Simulation summary

At the HSE06 level, tetragonal AgRhTi4 (space group P4/mmm) (remark: doubtful: it includes the strain energy of another functional's geometry) shows a ΔEf of -0.40 eV atom⁻¹.
At the WC level, tetragonal Al3CuFe2 (space group P4/mmm) (uniaxial strain ∥ [110]: +1.5%) shows a net magnetic moment μ of 0.03 Bohr magnetons per atom.